Calculated properties

crystal  symmetry  functional  V/N [Å³/atom]
Y₂RhSi  Amm2, no. 38  r²SCAN  22
LaRh₃Ga₂  P6/mmm, no. 191  r²SCAN  17
Hf₃Zr₄TaN₈  R3̄m, no. 166  r²SCAN  12
Ca₃YMn₃O₃(BO₃)₄  Pm, no. 6  r²SCAN+U  11
Pd₃Zn  I4/mmm, no. 139  r²SCAN  15
Y2Pd3Al  P63/mmc  r²SCAN  19
Y₂MnGe₄O₁₂  Cmme, no. 67  r²SCAN+U  13
Sc₂MoRh₅B₂  P4/mbm, no. 127  r²SCAN  14
Rh2SnTe  P21/c  r²SCAN  19
Ti₃Fe₂₀B₆  Fm3̄m, no. 225  r²SCAN  11
ScPt₄In₃  I4/mmm, no. 139  r²SCAN  18
Ca₇In₃O₂  Cmmm, no. 65  r²SCAN  24